DFT results

ZrNbMo2 in P2/m by r²SCAN -> DOS near EF (about ±0.2 eV) 1.027 states/eV per atom